{"formula": "orthorhombic Na2AuBi", "sg": "Cmcm, orthorhombic", "xc": "r²SCAN", "density ρ [g/cm³]": 7.08, "signed distance to the hull of all other phases (positive above) [meV per atom]": -35, "E_coh [eV atom⁻¹]": 2.41}
{"formula": "hexagonal Zr6MnBi2", "sg": "P-62m, hexagonal", "xc": "r²SCAN", "density ρ [g/cm³]": 8.30, "signed distance to the hull of all other phases (positive above) [meV per atom]": -25, "E_coh [eV atom⁻¹]": 5.00, "N(EF) [per eV per atom]": 0.55}
{"formula": "LiBeN", "sg": "P21/c", "xc": "r²SCAN", "density ρ [g/cm³]": 1.97, "signed distance to the hull of all other phases (positive above) [meV per atom]": -84, "E_coh [eV atom⁻¹]": 4.39}
{"formula": "monoclinic Cr3Te4", "sg": "C2/m, monoclinic", "xc": "r²SCAN", "density ρ [g/cm³]": 6.31, "signed distance to the hull of all other phases (positive above) [meV per atom]": -14, "E_coh [eV atom⁻¹]": 3.25, "N(EF) [per eV per atom]": 0.32}
{"formula": "rhombohedral MgZr(BO3)2", "sg": "R-3, rhombohedral", "xc": "r²SCAN", "density ρ [g/cm³]": 3.91, "signed distance to the hull of all other phases (positive above) [meV per atom]": 16, "E_coh [eV atom⁻¹]": 6.72}
{"formula": "hexagonal Ca3SbBO3", "sg": "P6_3/mmc, hexagonal", "xc": "r²SCAN", "density ρ [g/cm³]": 3.43, "signed distance to the hull of all other phases (positive above) [meV per atom]": -42, "E_coh [eV atom⁻¹]": 5.54}
{"formula": "gamma-magnesium hydride", "sg": "Pbcn, orthorhombic", "xc": "r²SCAN", "density ρ [g/cm³]": 1.48, "signed distance to the hull of all other phases (positive above) [meV per atom]": -263, "E_coh [eV atom⁻¹]": 2.39, "experiment": "MgH2 (P42/mnm): cohesive energy = 2.274 eV per atom (298.15 K, atomisation enthalpy at 298 K); MgH2 (tetragonal, P42/mnm): density = 1.45 g/cm³ (298 K)"}
{"formula": "Ag2CdSiS4", "sg": "Pmn21", "xc": "r²SCAN+rVV10", "density ρ [g/cm³]": 4.60, "signed distance to the hull of all other phases (positive above) [meV per atom]": -7, "E_coh [eV atom⁻¹]": 3.66}
{"formula": "NpCoPt", "sg": "Imma", "xc": "r²SCAN", "density ρ [g/cm³]": 15.61, "signed distance to the hull of all other phases (positive above) [meV per atom]": 178, "E_coh [eV atom⁻¹]": 5.46, "N(EF) [per eV per atom]": 0.96}
{"formula": "tetragonal MnCo", "sg": "P4/mmm, tetragonal", "xc": "r²SCAN", "density ρ [g/cm³]": 7.99, "signed distance to the hull of all other phases (positive above) [meV per atom]": 122, "E_coh [eV atom⁻¹]": 4.04, "N(EF) [per eV per atom]": 0.49}
{"formula": "BaAl2O(BO3)2", "sg": "R32", "xc": "r²SCAN", "density ρ [g/cm³]": 3.02, "signed distance to the hull of all other phases (positive above) [meV per atom]": 18, "E_coh [eV atom⁻¹]": 6.52}
{"formula": "rhombohedral Sc3Rh4Cd", "sg": "R-3m, rhombohedral", "xc": "r²SCAN", "density ρ [g/cm³]": 8.36, "signed distance to the hull of all other phases (positive above) [meV per atom]": 1, "E_coh [eV atom⁻¹]": 5.26, "N(EF) [per eV per atom]": 0.25}
{"formula": "tetragonal HoTi2Ga4", "sg": "I4/mmm, tetragonal", "xc": "r²SCAN", "density ρ [g/cm³]": 7.30, "signed distance to the hull of all other phases (positive above) [meV per atom]": 13, "N(EF) [per eV per atom]": 0.51}
{"formula": "orthorhombic GdCrB4", "sg": "Pbam, orthorhombic", "xc": "r²SCAN+rVV10", "density ρ [g/cm³]": 7.03, "signed distance to the hull of all other phases (positive above) [meV per atom]": -94, "E_coh [eV atom⁻¹]": 6.22, "N(EF) [per eV per atom]": 0.05}
{"formula": "orthorhombic SnTe (tin monotelluride)", "sg": "Pnma, orthorhombic", "xc": "r²SCAN+rVV10", "density ρ [g/cm³]": 6.35, "signed distance to the hull of all other phases (positive above) [meV per atom]": 13, "E_coh [eV atom⁻¹]": 3.26, "experiment": "SnTe (Fm-3m): cohesive energy = 568 kJ/mol (heats of formation); SnTe (β, cubic, Fm-3m): density = 6.445 g/cm³"}
{"formula": "tetragonal Ti4NiBi2", "sg": "I4/mcm, tetragonal", "xc": "r²SCAN", "density ρ [g/cm³]": 8.16, "signed distance to the hull of all other phases (positive above) [meV per atom]": -45, "E_coh [eV atom⁻¹]": 4.33, "N(EF) [per eV per atom]": 0.41}
{"formula": "TiGeSi", "sg": "Fdd2", "xc": "r²SCAN", "density ρ [g/cm³]": 5.52, "signed distance to the hull of all other phases (positive above) [meV per atom]": 97, "E_coh [eV atom⁻¹]": 4.84, "N(EF) [per eV per atom]": 0.36}
{"formula": "orthorhombic Hf3Cr2Ga6", "sg": "Pmmn, orthorhombic", "xc": "r²SCAN", "density ρ [g/cm³]": 9.58, "signed distance to the hull of all other phases (positive above) [meV per atom]": 2, "E_coh [eV atom⁻¹]": 4.33, "N(EF) [per eV per atom]": 0.49}
{"formula": "Co2VSe3", "sg": "P63/mmc", "xc": "r²SCAN", "density ρ [g/cm³]": 6.60, "signed distance to the hull of all other phases (positive above) [meV per atom]": 77, "E_coh [eV atom⁻¹]": 4.12, "N(EF) [per eV per atom]": 0.39}
{"formula": "orthorhombic RbAsO2 (rubidium metaarsenite)", "sg": "Pbcm, orthorhombic", "xc": "r²SCAN+rVV10", "density ρ [g/cm³]": 4.20, "signed distance to the hull of all other phases (positive above) [meV per atom]": -37, "E_coh [eV atom⁻¹]": 4.08}
{"formula": "tetragonal SiC4H8Br4", "sg": "P-42_1c, tetragonal", "xc": "r²SCAN", "density ρ [g/cm³]": 2.50, "signed distance to the hull of all other phases (positive above) [meV per atom]": 275, "E_coh [eV atom⁻¹]": 3.63}
{"formula": "rhombohedral Hg5Te4Se", "sg": "R3m, rhombohedral", "xc": "HSE06+D3", "density ρ [g/cm³]": 8.16, "signed distance to the hull of all other phases (positive above) [meV per atom]": 10}
{"formula": "triclinic CaFeO(AsO4)", "sg": "P-1, triclinic", "xc": "r²SCAN+U", "density ρ [g/cm³]": 4.29, "signed distance to the hull of all other phases (positive above) [meV per atom]": 12}
{"formula": "orthorhombic MnNi3Ga", "sg": "Immm, orthorhombic", "xc": "r²SCAN", "density ρ [g/cm³]": 8.61, "signed distance to the hull of all other phases (positive above) [meV per atom]": 12, "E_coh [eV atom⁻¹]": 4.32, "N(EF) [per eV per atom]": 0.42}